Task: estimate the DFT-r2SCAN result for LuAlB4 (space group Cmmm).
Answer: shear modulus μ 161 GPa and E 376 GPa

Q: What does r2SCAN+rVV10 give for La2GeS (space group R-3m)?
A: The cell volume per atom is 28.2 Å^3/atom.

Q: What does r2SCAN+rVV10 give for La3Ir4Ge4 (space group Immm)?
A: The bulk modulus is 139 GPa.

Q: What does DFT-r2SCAN give for Cs3InO3 (space group C2/m)?
A: The ΔHf is -1.52 eV per atom.

Q: What does DFT-r2SCAN give for Ag4Bi2O5 (space group Pnna)?
A: The clamped-ion permittivity ε∞ computed with the r2SCAN functional is 6.41.

Task: estimate the DFT-r2SCAN result for PrIr2Ga2 (space group P4/nmm).
Answer: theoretical density 11.83 g/cc, decomposition energy (negative if stable) -15 meV per atom and N(EF) 0.41 per eV per atom

Task: estimate the DFT-r2SCAN result for Ce2InO2 (space group I4/mmm).
Answer: ΔHf -2.62 eV per atom

Q: What does an optimally tuned hybrid (PBE-based) give for beta-PrZnPO (remark: 4f levels left out)?
A: The calculated Eg^dir − Eg (optimally tuned hybrid) is 0.00 eV, the tuned SR EXX fraction is 23.5 % and the Wannier spread Ω of the orbital used for tuning is 3.22 Å².

Q: What does DFT-r2SCAN give for OsS2 (space group Pnnm)?
A: The shear modulus μ is 132 GPa and the E is 319 GPa.

Task: estimate the r2SCAN+rVV10 result for KAlTe2 (space group I4/mcm).
Answer: shear modulus μ 16 GPa and E 39 GPa

Q: What does DFT-r2SCAN give for the Y4GaGe3 (110) surface (space group Pmm2)?
A: The specific surface energy is 1.11 J/m².

Q: What does the study of doping limits (r2SCAN, against HSE06's band edges) give for In7GaO12 (space group C2/c)?
A: The depth of the n-type pinning level below the bottom of the conduction band is -2.01 eV and the p-type doping limit above the VBM is 1.10 eV.